Calculated properties

With hybrid DFT (HSE06), we obtain for an P-for-Ge substitution at the (Ge2O)≡Ge• dangling-bond site near GeO₂ on Ge(001) (0.8 Å on the germanium side of interface no. 1) (remark: one site in one model; this method missed its lab check) a P3̄1 Fermi contact hyperfine constant A_iso of the most spin-polarized atom, charge state +1 of 583.4 MHz.